Q: What does r²SCAN+rVV10 give for a short-circuited Rh(111)/HfO2(001)/Rh(111) capacitor with a polar Pca2_1 film (8 cation planes thick, fcc Rh strained to fit the film, abrupt single-domain model, polarization counted from cubic fluorite, at the interface that the polarization points away from) (remark: not checked against measurements; the electrode is strained by up to 5.8%)?
A: The areal density of contacts from the film's O to the electrode's Rh is 12.7 per nm², the shortest length of contacts from the film's O to the electrode's Rh is 2.01 Å, the mean length of contacts from the film's O to the electrode's Rh is 2.09 Å, the areal density of contacts from the film's Hf to the electrode's Rh is 22.9 per nm², the shortest length of contacts from the film's Hf to the electrode's Rh is 2.89 Å and the mean length of contacts from the film's Hf to the electrode's Rh is 3.46 Å.

Q: What does r²SCAN+rVV10 give for a tetragonal BaTiO3(001) thin film (space group P4mm) with rhodium (001) top and bottom electrodes shorted together (17 cation planes thick, ending in BaO, fcc Rh strained to fit the film, abrupt single-domain model, at the interface that the polarization points away from) (remark: not checked against measurements)?
A: The areal density of contacts from the film's O to the electrode's Rh is 6.4 per nm², the shortest length of contacts from the film's O to the electrode's Rh is 2.08 Å, the mean length of contacts from the film's O to the electrode's Rh is 2.08 Å, the areal density of contacts from the film's Ba to the electrode's Rh is 31.8 per nm², the shortest length of contacts from the film's Ba to the electrode's Rh is 2.78 Å and the mean length of contacts from the film's Ba to the electrode's Rh is 3.54 Å.